r2SCAN+rVV10 run on MnFe6CoB4 (space group Cmm2), neutral C interstitial, 36-atom cell, from the pure elements (remark: doubtful: it includes the strain energy of another functional's geometry) finished: defect formation energy = 2.9 eV
mBEEF run on AuSiAs (space group P1), Sn_Si (site 2 of 2), 1 in 12 (remark: doubtful: it includes the strain energy of another functional's geometry) finished: substitution energy E_sub = 0.3 eV